[HSE06 hybrid DFT] Pd₁₇PtTe₁₂ (space group #38): density of states within about 0.4 eV of the Fermi energy = 0.434 states/eV per atom